Simulation summary

compound; symmetry; case; functional; result
CdBeSi2P4; I-4; Al dopant on a Be site (Al_Be); DD-RSH-CAM; "transition level above valence band (+1/0) 2.05 eV; transition level below conduction band (+1/0) 0.04 eV"
In4Pd2Y5 (1 0 0); Pbam; outermost layer Y, subsurface In; DFT-r2SCAN; work function 3.49 eV